Calculated properties

an extra Ir atom in amorphous CaMgSi2O6, charge +3, mean over cells' lowest sites
functional: DFT-r2SCAN
remark: this method missed its lab check; a learned potential made the glass
nearest-neighbour distance from Ir: 2.04 Å

amorphous Si4O5N2 with one added Ir atom, defect charge 0, energetically preferred site of each cell, arithmetic mean over cells
functional: DFT-r2SCAN
remark: this method missed its lab check; a learned potential made the glass
nearest-neighbour distance from Ir: 1.94 Å

amorphous Sc2O3 with one added Ir atom, defect charge +2, energetically preferred site of each cell, arithmetic mean over cells
functional: DFT-r2SCAN
remark: this method missed its lab check; a learned potential made the glass
nearest-neighbour distance from Ir: 1.96 Å